DFT results

Task: estimate the HISS result for Nb on Hf's site in monoclinic HfO2 in P21/c (net spin 1 μB at charge 0 and 2 μB at charge -1) (remark: the host also self-traps holes; such values missed their lab check).
Answer: free-to-bound emission linewidth at 0 K (hole capture in charge state -1) 0.58 eV